First-principles data

According to r²SCAN, cubic PtSnZn [F4̄3m] has a volume of 19.5 Å³/atom.

According to r2SCAN+rVV10, tetragonal Au₄Si [I4̄2m] (remark: doubtful: it includes the strain energy of another functional's geometry) has a formation energy of -0.01 eV/atom.

At the r²SCAN level, CsCr5S8 [C2/m] (at 0.5 GPa) shows a largest spin moment on one atom of 3.086 μB.

At the LDA level, C3H6N8 [P-1] (at 1 GPa) (remark: doubtful) shows a hole mass (harmonic mean over directions) of 2.954 m_e.

At the r²SCAN level, monoclinic Cd₃Mg₂S₆Zn [P2/m] (-3% uniaxial strain along [001]) (remark: doubtful: the cell's symmetry or starting geometry may have kept it from a lower structure) shows a mean distance to the nearest neighbour of 2.605 Å, a shortest distance from Cd to its first shell of neighbours of 2.619 Å and a longest distance from Cd to its first shell of neighbours of 2.680 Å.

According to r²SCAN, hexagonal potassium fluorozirconate [P6̄2m] (remark: doubtful) has an electron effective mass of 2.67 m_e.

According to PBEsol, MgAl2O4 spinel [Fd-3m] (+0.75% uniaxial strain along [111]) has a median energy of the optical transitions of 12.43 eV, an energy relative to the unstrained cell of 0.514 meV/atom and a uniaxial stress, positive in tension of 2.577 GPa.

According to PBEsol, orthorhombic AsCa₄La₄Sb₃ [Amm2] (on the lattice of Ba4La4Sb3As) has a density of states within about 0.4 eV of the Fermi level of 0.838 states/eV per atom.

According to r²SCAN, monoclinic Ag₇AuGa₂Sb [Cm] has a formation energy of 0.02 eV/atom.

At the PBEsol level, tetragonal AlTa₄W₅ [P4/mmm] (-1.2% biaxial strain in the (100) plane) shows a volume of 16.1 Å³/atom.

According to r²SCAN, monoclinic Al₂As₃B₄PSb₂ [Cm] has a volume of 17.9 Å³/atom.

According to B1WC, monoclinic PbSnTe₂ [P2/m] (remark: doubtful: it includes the strain energy of another functional's geometry) has an energy relative to the C2/m order of 3.847 meV/atom.